Computed values

According to LAK on r2SCAN geometries, an O atom (bonded to 1 Ga and 2 Zn; 3.03 Å from the defect) at an O vacancy holding one H (charge -1; as H on metal; the missing O was bonded to 2 In and 1 Ga; nearest metals Ga at 1.5 Å, In at 1.8 Å, In at 2.3 Å, Zn at 3.1 Å and Zn at 3.2 Å) in a-InGaZnO$_4$ cooled at a rate of 3 × 10¹² K/s (remark: such values missed their lab check; a learned potential made the glass; it may ionize in a larger cell; metals trap two of the electrons, and in HSE06 such forms are almost never as stable as charge +1) has a C_Q (e²qQ/h) of ¹⁷O of 5.12 MHz.